DFT results

Co solute at the (11-23)[1-100] STGB in hcp Ru, Ru-site substitution, solute areal density 3.63 nm⁻²
functional: LDA + Landauer transport
remark: the same calculation in r2SCAN missed its lab check on pure metals' clean boundaries; the solute changed the boundary's structure; what a magnetic solute adds depends strongly on the functional; the functionals differ on the solute's moment; may not be converged
spin-up RA product: 1.23 fΩ m²
spin-down areal resistance: 1.27 fΩ m²

Mo-doped Σ5 (310)[001] symmetric tilt grain boundary in fcc Cu, Cu-site substitution, solute areal density 4.95 nm⁻²
functional: LDA + Landauer transport
remark: the same calculation in r2SCAN missed its lab check on pure metals' clean boundaries; what a magnetic solute adds depends strongly on the functional; the functionals differ on the solute's moment; may not be converged; its magnetic state is unsure
spin-up RA product: 1.78 fΩ m²
spin-down areal resistance: 1.78 fΩ m²

Mn substituting for Al at the Σ5 (310)[001] symmetric tilt grain boundary in CsCl-type RuAl, 3.55 solute atoms per nm²
functional: LDA + Landauer transport
remark: the same calculation in r2SCAN missed its lab check on pure metals' clean boundaries; what a magnetic solute adds depends strongly on the functional; may not be converged
spin-up RA product: 4.36 fΩ m²
spin-down areal resistance: 4.43 fΩ m²

Mn at the Σ3 (111)[1-10] symmetric tilt grain boundary (coherent twin) in fcc Rh, substituting for Rh, 3.2 solute atoms per nm²
functional: PBEsol + Landauer transport
remark: the same calculation in r2SCAN missed its lab check on pure metals' clean boundaries; what a magnetic solute adds depends strongly on the functional; may not be converged
spin-up RA product: 0.259 fΩ m²
spin-down areal resistance: 0.491 fΩ m²

Mn substituting for Al at the Σ5 (210)[001] symmetric tilt grain boundary in L12 Al3Sc, 2.68 solute atoms per nm²
functional: LDA + Landauer transport
remark: the same calculation in r2SCAN missed its lab check on pure metals' clean boundaries; what a magnetic solute adds depends strongly on the functional; may not be converged
spin-up RA product: 5.06 fΩ m²
spin-down areal resistance: 4.14 fΩ m²

substitutional Co on Al sites at the Σ3 (111)[1-10] STGB in CsCl-structured NiAl, solute coverage 1.76 atoms/nm²
functional: r²SCAN + Landauer transport
remark: this method missed its lab check on pure metals' clean boundaries; what a magnetic solute adds depends strongly on the functional; may not be converged
spin-up RA product: 1.63 fΩ m²
spin-down areal resistance: 2.02 fΩ m²